First-principles data

a-SiO₂ (1.4 free OH nm⁻²), etch step (*O)3Si(OH) + HF(g) + NH3(g) → (*O)3SiF + H2O(g) + NH3(g) (HF replacing OH, with NH3 as the proton's relay), Si site with initial Si-O bond lengths of 1.62, 1.63, 1.65 and 1.66 Å, cleavage of the 1.62 Å bond, 1.45 nm² surface cell by transition-state theory on HSE06-D3(BJ)//r2SCAN+rVV10 with a ωB97M-V cluster correction (remark: r2SCAN+rVV10 missed its lab check on barriers; a lower path may exist; one patch of a glass that a learned potential made; one site of one small amorphous model; the products lie above the transition state; the surface is metastable, as it has a lower form) → log10 of the rate constant of crossing the barrier in s⁻¹ (from the adsorbed state, 25 °C) 2.0, log10 of the rate constant of crossing the barrier in s⁻¹ (from the adsorbed state, 250 °C) 7.0, log10 of the rate constant of crossing the barrier in s⁻¹ (from the adsorbed state, 600 °C) 9.7
amorphous Ta₂O₅ with 4.7 OH/nm², reaction O-H* + O-HfCl3* → (O)2HfCl2* + HCl (later ligand exchange; following O-H* + HfCl4 → O-HfCl3* + HCl; the grafted Hf is bonded to two O and one OH of the surface), slab model with a 1.27 nm² lateral cell by transition-state theory on rev-vdW-DF2//r2SCAN+rVV10 (remark: r2SCAN+rVV10 missed its lab check on barriers; may be largely strain; one patch of a glass that a learned potential made; the products lie above the transition state) → log10 of the rate constant of crossing the barrier in s⁻¹ (100 °C) 2.7, log10 of the rate constant of crossing the barrier in s⁻¹ (200 °C) 4.9, log10 of the rate constant of crossing the barrier in s⁻¹ (300 °C) 6.3, log10 of the rate constant of crossing the barrier in s⁻¹ (400 °C) 7.3